Q: What does r2SCAN+SOC give for YMg2Cu9 (P63/mmc) (r2SCAN structure)?
A: The mean Fermi velocity v_F is 5.73 ×10⁵ m/s.